With r²SCAN+rVV10, we obtain for ordered Mg0.5Zn0.5Te (P-4m2, No. 115) a max. principal κL (300 K, BTE, r2SCAN) of 12.40 W/m·K and an increase in lattice thermal conductivity on isotopic purification at 300 K (dispersion-corrected r2SCAN) of 3.7 %. Calculations on ordered BeGeSb1.5P0.5 (C2, No. 5) with r²SCAN yield a max. principal κL (300 K, BTE, r2SCAN) of 29.99 W/m·K. Calculations on neodymium arsenate (I4_1/a, No. 88) with r²SCAN yield a max. principal κL (300 K, BTE, r2SCAN) of 9.41 W/m·K. Calculations on CsScTe2 (R-3m, No. 166) with r²SCAN yield a max. principal κL (300 K, BTE, r2SCAN) of 2.11 W/m·K. With r²SCAN, we obtain for ilmenite-type magnesium metastannate a max. principal κL (300 K, BTE, r2SCAN) of 14.00 W/m·K. With r²SCAN, we obtain for ordered Ga0.875Al0.125As (F-43m, No. 216) a max. principal κL (300 K, BTE, r2SCAN) of 33.20 W/m·K. With r²SCAN, we obtain for garnet-type La3Sc2Ga3O12 a max. principal κL (300 K, BTE, r2SCAN) of 6.62 W/m·K. Calculations on CdGaON (Pmn21) (temperature: 300) with r²SCAN yield a max. principal κL (300 K, BTE, r2SCAN) of 29.60 W/m·K, an average LTC at 300 K excluding isotope scattering, from r2SCAN Boltzmann transport calculations of 23.94 W/m·K, a four-phonon contribution to the total scattering rate of heat-carrying phonons at 300 K (BTE, r2SCAN) of 10.3 %, a phonon mean-free-path at a normalised accumulated thermal conductivity of 0.5 at 300 K (Peierls–Boltzmann equation, r²SCAN) of 54.2 nm, a κph,a (300 K, r2SCAN BTE) of 29.60 W/m·K and a BTE-calculated b-direction phonon thermal conductivity κph at 300 K in r2SCAN of 16.88 W/m·K. Calculations on thortveitite-type yttrium pyrosilicate with r²SCAN yield a max. principal κL (300 K, BTE, r2SCAN) of 10.12 W/m·K. Calculations on Ga3SiCN3 (Pm, No. 6) with r²SCAN yield a max. principal κL (300 K, BTE, r2SCAN) of 152.93 W/m·K. With r²SCAN, we obtain for CdZn2O3 (Imm2, No. 44) a max. principal κL (300 K, BTE, r2SCAN) of 19.37 W/m·K. With r²SCAN, we obtain for rhombohedral BiAlO3 (R3c) a max. principal κL (300 K, BTE, r2SCAN) of 4.80 W/m·K.